Ag1 Au1 In2 Pd2 (P3m1, trigonal) ((0001)-plane biaxial strain: +1%) was studied in TM, where its density of states within about 0.2 eV of the Fermi energy equals 0.386 states/eV per atom.